crystalline MoAlN2 on an amorphous Al2O3 substrate, interfacial oxygen 4.5 nm⁻²
functional: DFT-r2SCAN
remark: a learned potential made the glass; this method failed its lab check
effective work function: 4.919 eV

CoSr on an amorphous ZrO2 substrate
functional: DFT-r2SCAN
remark: a learned potential made the glass; this method failed a lab check: effective work function on HfO₂
effective work function: 3.527 eV

crystalline MoYC2 on an amorphous Al2O3 substrate, interfacial oxygen 4.5 nm⁻²
functional: DFT-r2SCAN
remark: a learned potential made the glass; this method failed its lab check
effective work function: 3.966 eV

Zr3Al on an amorphous HfSiO4 substrate
functional: DFT-r2SCAN
remark: a learned potential made the glass; this method failed a lab check: effective work function on HfO₂
effective work function: 3.893 eV

Mn on an amorphous HfO2 substrate
functional: DFT-r2SCAN
remark: a learned potential made the glass; this method failed a lab check: effective work function on HfO₂
effective work function: 4.040 eV

Au3Mo on amorphous HfO2
functional: DFT-r2SCAN
remark: a learned potential made the glass; this method failed a lab check: effective work function on HfO₂
effective work function: 4.557 eV

crystalline W3TaN4 on an amorphous HfSiO4 substrate, interfacial oxygen 2 nm⁻²
functional: DFT-r2SCAN
remark: a learned potential made the glass; this method failed its lab check
effective work function: 5.700 eV

TlZr on an amorphous HfO2 substrate
functional: DFT-r2SCAN
remark: a learned potential made the glass; this method failed a lab check: effective work function on HfO₂
effective work function: 3.728 eV